Calculated properties

Formula	Case	Functional	Remark	Transition level above valence band of orthorhombic Hf0.5Zr0.5O2 (+2/0) [eV]	Transition level above valence band of orthorhombic Hf0.5Zr0.5O2 (0/-1) [eV]	Transition level above valence band of orthorhombic Hf0.5Zr0.5O2 (-1/-2) [eV]
O vacancy near the o-Hf0.5Zr0.5O2(100)/a-SiO2 interface	0.3 Å into the orthorhombic Hf0.5Zr0.5O2 from interface 1, at a site bonded to 1 Hf + 1 Si + 1 Zr	TASK	one site in one model; the same calculation in HSE06 missed its lab check	3.46	4.62	4.49